DFT results

zinc-blende SiGe, Si-site In, on 1 of 16 sublattice sites; SevenNet-0 (machine-learned potential); substitutional energy 0.42 eV
Si2CGe (P3m1), Bi substituting for Ge, 1 in 9; PET-MAD-S 1.6 (machine-learned potential); substitutional energy 2.87 eV
Cd2SnGeO6 (R3), In substituting for Ge, 1 in 4; PBEsol; substitutional energy 2.30 eV
Sn₂Au₇Cs₄ (R3̄m), Au-site In (6-fold site), on 1 of 14 sublattice sites; PBEsol; substitutional energy 0.32 eV
NiPtTi₂Si₂ (Pmn2₁), Pt-site Pd, on 1 of 4 sublattice sites; PET-MAD-S 1.6 (machine-learned potential); substitutional energy 0.67 eV
BaB6 (Pm-3m), Cs substituting for Ba, 1 in 4; PBEsol; substitutional energy 3.84 eV
ZnS (R3m), Sb substituting for S (site 1 of 3), 1 in 12; PBEsol+D3; substitutional energy 3.69 eV
γ-copper(I) chloride, Cl-site Br, on 1 of 16 sublattice sites; MACE-MPA-0 (machine-learned potential); substitutional energy 0.25 eV
calcite-type aluminum orthoborate (R3̄c), B-site Zn, on 1 of 8 sublattice sites; MACE-MPA-0 (machine-learned potential); substitutional energy 5.87 eV
L10 HgPd, Hg-site Cd, on 1 of 16 sublattice sites; PBEsol; substitutional energy -0.41 eV
Tl (P63/mmc), Sn substituting for Tl, 1 in 36; r2SCAN (remark: doubtful: it includes the strain energy of another functional's geometry); substitutional energy 0.24 eV
CuY₂KS₄ (Cmcm), S-site Cl (next to 4 Y), on 1 of 16 sublattice sites; PET-OMat-S (machine-learned potential); substitutional energy 0.09 eV